First-principles data

## SrC₂N₂Se₂ in C2/c, on the lattice of CaC2N2Se2
r2SCAN meta-GGA results
calculated band gap: 3.55 eV